| Compound | Symmetry | System | Method | Remark | Result |
|---|---|---|---|---|---|
| tetragonal Al₆ZnCuLa₂ | P4mm, #99 | - | LAK | - | formation energy -0.50 eV per atom |
| hexagonal BiNaK₂ | P6₃/mmc, #194 | ε_biax = -3% in the (0001) plane, all other strains zero | MACE-MPA-0 (machine-learned potential) | without LO-TO splitting | highest Γ-point phonon frequency 154 cm^-1 |
| monoclinic nickel phosphorus triselenide (NiPSe₃) | C2/m, #12 | - | r2SCAN+SOC | not the ground state | net spin moment 0.40 Bohr magnetons per atom |
| hexagonal AgKF₂ | P6₃/mmc, #194 | +1.5% isotropic strain within the (112̄0) plane | HSE06 | - | calculated lowest direct band-gap energy E_dir 4.019 eV |
| orthorhombic Mo₉W₂Nb | Immm, #71 | - | AM05 | - | density of states N(E) averaged over approximately E_F ± 0.4 eV 0.580 states/eV per atom |
| tetragonal CdCu₂I₄ | I4̄2m, #121 | - | PBEsol | - | min. optical phonon freq. at Γ (imag. as negative) 45.60 cm^-1 |
| RbHS | P21/m | - | RS-DDH | - | calculated VBM–CBM gap 5.82 eV |
| tetragonal SnMnRb₂S₄ | I4̄2m, #121 | - | MACE-MPA-0 (machine-learned potential) | - | V/N 28.0 Å³/atom |
| trigonal PbFe₂Ba₃S₉ | P3̄m1, #164 | - | HSE06 | - | V/N 24.7 Å³/atom |
| Mg2LaYNi4Ga4 | C2/m | - | HSE06 | - | density of states N(E) averaged over approximately E_F ± 0.4 eV 0.438 states/eV per atom; ΔH_mix relative to MgLaNi₂Ga₂ (P3̄m1) and MgYNi₂Ga₂ (P3̄m1) 4.289 meV/atom |
| orthorhombic ordered In₀.₅Ga₀.₅S | Pmn2₁, #31 | uniaxial strain ε = -0.8% along [010] | r²SCAN | - | lattice constant a 3.793 Å; b-axis lattice constant 10.05 Å; lattice constant c 4.823 Å; mass density 4.490 g/cm³; mean nearest-neighbor separation 2.420 Å; shortest bond length from S to its first coordination sphere 2.321 Å |
| MnWV4 | I-4m2 | - | SevenNet-0 (machine-learned potential) | - | highest Γ-point phonon frequency of the simulation cell 240.9 cm^-1; ΔH_mix relative to WV₂ (Fd3̄m) and MnV₂ (Fd3̄m) 17.39 meV/atom |